Formula  Symmetry  System  Theory  Remark  Result
orthorhombic Ag2 Ni1 Sn1  Pmm2  +4.5% biaxial strain in the (001) plane, other dimensions held  SevenNet-l3i5 (machine-learned potential)  -  ΔE vs. the undeformed cell 42.13 meV per atom; mean biaxial stress (tension positive) 7.526 GPa
monoclinic Ge5 N8 Si1  Pm  -3% biaxial strain in the (001) plane  PBEsol  -  ΔE vs. the undeformed cell 26.17 meV per atom; mean biaxial stress (tension positive) -11.79 GPa
trigonal Hf2 S3 Se3 Ti1  P3m1  -2.4% biaxial strain in the (0001) plane  PBE+D3(BJ)  -  ΔE vs. the undeformed cell 11.96 meV per atom; mean biaxial stress (tension positive) -3.631 GPa
WAsBr  -  sheet, +1% biaxial strain in its plane  rev-vdW-DF2  -  ΔE vs. the undeformed cell 2.196 meV per atom; mean normal membrane stress (tension positive) 1.128 N/m
stannite Cu2CdSnSe4  I-42m  -1.6% biaxial strain in the (001) plane  PBEsol  -  ΔE vs. the undeformed cell 2.458 meV per atom; mean biaxial stress (tension positive) -1.043 GPa
hexagonal La2O3  P-3m1  -1.5% biaxial strain in the (0001) plane  PET-OMat-S+D3(BJ) (machine-learned potential)  -  ΔE vs. the undeformed cell 5.214 meV per atom; mean biaxial stress (tension positive) -3.450 GPa
GeSiCSn  Pmn21  +1.5% uniaxial strain along [100]  PBEsol  doubtful  ΔE vs. the undeformed cell 2.150 meV per atom
tetragonal Cd2 S3 Zn1  I-4m2  +3% biaxial strain in the (001) plane, other dimensions held  AM05  -  ΔE vs. the undeformed cell 15.81 meV per atom; mean biaxial stress (tension positive) 3.400 GPa
rhombohedral sodium bismuth sulfide (NaBiS2)  R-3m  -0.8% biaxial strain in the (0001) plane  LDA  -  ΔE vs. the undeformed cell 0.931 meV per atom; mean biaxial stress (tension positive) -0.823 GPa
α-quartz silica  -  +1% biaxial strain in the (0001) plane  PET-OMAD-S+D3(BJ) (machine-learned potential)  -  ΔE vs. the undeformed cell 0.618 meV per atom; mean biaxial stress (tension positive) 0.795 GPa
monoclinic O6 Si2 Sn1  C2  +1.8% shear strain between [001] and [010]  PET-OMAD-S (machine-learned potential)  -  ΔE vs. the undeformed cell 0.363 meV per atom; τ_shear 0.430 GPa
orthorhombic Ge1 Si3  Cmcm  +1.5% uniaxial strain along [001]  GFN1-xTB (tight binding)  -  ΔE vs. the undeformed cell 1.770 meV per atom; uniaxial stress σ (positive in tension) 1.659 GPa